{"formula": "α-PbO2-type SnO2", "sg": "Pbcn", "xc": "DFT-r2SCAN", "electronic permittivity by r2SCAN": 4.21, "experimental value": "SnO2 (P42/mnm): electronic permittivity = 4.1 (approximate value)"}
{"formula": "orthorhombic Ti4CuAu3", "sg": "Pmm2", "xc": "DFT-PBEsol", "shear modulus [GPa]": 59, "Young's modulus [GPa]": 157}